First-principles data

Calculations on C₄H₁₂F₄O₂Te₂Pb₂ [P1̄, triclinic] (at 4.5 GPa) with rVV10 yield an electron effective mass m* of 0.78 m0.

With SCAN, we obtain for delafossite InAgO₂ [R3̄m, rhombohedral] (+2.25% [11̄00]/[112̄0] shear strain) an electron effective mass m* of 0.31 m0.

Calculations on InGaAl5N7 [R3m] with r2SCAN+SOC yield an electron effective mass m* of 0.36 m0.

Calculations on Y2HfO5 [Cmcm] (+2.4% biaxial strain in the (001) plane, other dimensions held) with PBEsol yield an electron effective mass m* of 0.51 m0.

Calculations on C₂₀H₈O₂ [P2₁/c, monoclinic] with rVV10 (remark: doubtful) yield an electron effective mass m* of 4.09 m0.

With mBEEF, we obtain for C₁₀H₈FNO₂S [P1̄, triclinic] (remark: doubtful) an electron effective mass m* of 4.79 m0.

Calculations on IrPTe [P2₁/c, monoclinic] with LDA yield an electron effective mass m* of 0.80 m0.

Calculations on nitrogen [P6₃/mmc, hexagonal] with r2SCAN+D3(BJ) yield an electron effective mass m* of 1.62 m0.

With r2SCAN+D3(BJ), we obtain for scandium sesquisulfide [Fddd, orthorhombic] (at 1 GPa) (remark: doubtful) an electron effective mass m* of 0.44 m0.

Calculations on SnZrO₃ [P4mm, tetragonal] (-1% axial strain in the [110] direction) with rSCAN yield an electron effective mass m* of 0.34 m0.

With vdW-DF-C09, we obtain for MgCdZn4S6 [Cm] an electron effective mass m* of 0.17 m0.

With r2SCAN+D3(BJ), we obtain for SrPtCl₆ [R3̄m, rhombohedral] (remark: doubtful) an electron effective mass m* of 0.41 m0.

Calculations on TeAsI [P21/m] (-1.2% biaxial strain in the (100) plane) with rev-vdW-DF2 yield an electron effective mass m* of 0.20 m0.

With r2SCAN+rVV10, we obtain for SnC2N2O2 [P-1] (remark: doubtful) an electron effective mass m* of 1.87 m0.

With BEEF-vdW, we obtain for CO [Pnma] (at 0.5 GPa) an electron effective mass m* of 1.54 m0.

With HSE06+D3, we obtain for CH₄N₂Se [Pmc2₁, orthorhombic] (+3.6% [100]/[001] shear strain) an electron effective mass m* of 1.79 m0.

With rev-vdW-DF2, we obtain for Hf₃Br₂Cl₄ [P3m1, trigonal] (biaxially strained by -2.25% in the (0001) plane, cell otherwise fixed) an electron effective mass m* of 0.49 m0.

Calculations on B₂S₂O₉ [C2, monoclinic] ((001) plane strained biaxially by +1%) with HSE06+D3 yield an electron effective mass m* of 0.60 m0.

With rVV10, we obtain for C₇H₇NO₂Se₄ [P2₁/c, monoclinic] (with the lattice vectors of C₇H₇NO₂S₄) an electron effective mass m* of 2.28 m0.

Calculations on LiBeP [P63/mmc] with optPBE-vdW yield an electron effective mass m* of 0.31 m0.

With HSE06, we obtain for SrLu₂HfO₆ [R3̄, rhombohedral] ((0001) plane strained biaxially by -1%) an electron effective mass m* of 0.44 m0.

With rVV10, we obtain for helium [Im3̄m, cubic] (at 2 GPa) an electron effective mass m* of 1.00 m0.

Calculations on Ca₃Ga₃Si₂SbO₁₄ [P321, trigonal] (biaxially strained by +3% in the (0001) plane, cell otherwise fixed) with r²SCAN yield an electron effective mass m* of 0.44 m0.

Calculations on a sheet of Pb₂SeTe with vdW-DF3-opt2 (remark: doubtful) yield an electron effective mass m* of 0.24 m0.